Compound & Space group & Case & Theory & Theoretical highest occupied to lowest unoccupied eigenvalue gap [eV] \\
\hline
ordered Ga0.5Al0.5Bi & P-4m2 & neutral gallium vacancy defect, supercell of 32 atoms & LDA & 0.000 \\
Ag2O3 & Fdd2 & neutral O vacancy (3-fold site), 30-atom cell & r²SCAN & 0.000 \\